Computed values

a triclinic KNaSb<sub>2</sub>Se<sub>4</sub>(101) slab (space group P1, #1) was studied in r²SCAN+rVV10, where its surface energy σ equals 0.27 J/m^2.

Within r2SCAN, a cubic Y<sub>2</sub>NiZn(311) slab (space group Fm-3m, #225) (no spin) is found to have a surface energy σ of 1.19 J/m^2.